At the r2SCAN+SOC level, Mg2 N1 Sb1 (R-3m, no. 166) shows a cell volume per atom of 16.7 Å³ per atom.

At the PET-OMat-S (machine-learned potential) level, N3 Ti1 V1 Zr1 (P312, no. 149) shows a K0 of 244 GPa.